According to r²SCAN ΔSCF on r²SCAN+rVV10 geometries, a C atom (in C6H20HfN3O3Sn; bonded to 3 H and N; one of 6 alike) of the adsorbed product of the step Hf-O-H* + Sn(NMe2)4 → Hf-O-Sn(NMe2)3* + HNMe2 (earlier: HfCl4 binds at O-H and loses Cl as HCl, then H2O replaces the grafted group's Cl with OH, releasing HCl (three times)) on SiO2(101) (α-cristobalite, single SiOH: 4.9 nm⁻²) (θ = 0.61 nm⁻²) (remark: not checked against measurements; the product may have lower forms) has a carbon 1s binding energy minus that of carbon bonded to 3 hydrogen atoms and one nitrogen atom in gaseous Sn(NMe2)4 of 0.45 eV, a C 1s BE shift (initial-state only, vs. C bound to 3 H and N in TDMASn gas) of 0.89 eV and a final-state (screening) part of the C 1s shift (relative to C bonded to 3 H and N in gaseous Sn(NMe2)4) of -0.44 eV.